Calculated properties

SrSn2Si2 (space group P-3m1), +2.25% uniaxial strain along [0001], other dimensions held by PBE (remark: doubtful) => density of states within about 0.2 eV of the Fermi energy 0.273 states/eV per atom